Compound	Symmetry	Case	Method	no. of unpaired e⁻ (charge +1)	no. of unpaired e⁻ (charge 0)	no. of unpaired e⁻ (charge -1)	no. of unpaired e⁻ (charge -2)
Sn2PaK3S6	C2/m, #12	W_{Pa} defect	r2SCAN+rVV10 with HSE06 band edges	0.00	1	2	3